Calculated properties

## thermal ALD of Ru on Ru(0001) from Ru(cymene)(tmm), then O2, then CH3OH, doses: 10 Pa for 2 s then 100 Pa for 10 s then 100 Pa for 10 s, with 5 s purges, cymene: p-cymene, tmm: trimethylenemethane
a mean-field microkinetic model on RPBE//rev-vdW-DF2 (worse than guessing on published processes) results
remark: this model missed its lab check; the model has no sink for the precursor's carbon, so any that stays limits growth; no growth of Ru, with solid RuO2 favoured; that may be false, as this functional puts deposition too far uphill
net Ru growth per cycle at 100 °C: 0.00 atoms/nm²
net Ru growth per cycle at 200 °C: 0.00 atoms/nm²
net Ru growth per cycle at 300 °C: -0.024 atoms/nm²